Computed values

When an In atom (bonded to 6 O; 3.94 Å from the defect) at an O vacancy (charge 0; the missing O was bonded to 3 In; nearest metals In at 1.8 Å, In at 2.0 Å, In at 2.6 Å, In at 3.5 Å and In at 3.8 Å) in In₂O₃ in the amorphous phase is calculated with r2SCAN meta-GGA (remark: such values missed their lab check, which had only other elements; a learned potential made the glass; the structure isn't a minimum in HSE06), the quadrupole coupling C_Q of ¹¹⁵In is 169 MHz and the field-gradient asymmetry η is 0.81.
We ran r²SCAN+rVV10 on rev-vdW-DF2 geometries on an ordered monolayer of the alkyne C20H38 (R-C≡CH → RCC* + ½ H2, R = octadecyl) on clean platinum (111) surface (5 molecules/nm², 1 per cell) (remark: not checked against measurements) and found that its reaction energy per molecule (from the uncoated surface and the gas, negative if favourable) is -2.99 eV and its work function of the uncoated surface is 5.84 eV.